First-principles data

Compound  Symmetry  Theory  Remark  SrGe₂Br₆–SrGe₂I₆ mixing energy (C2/m endmembers as reference) [meV atom⁻¹]
SrGe₂IBr₅  Cm  hybrid DFT (HSE06)  doubtful: it includes the strain energy of another functional's geometry  -0.581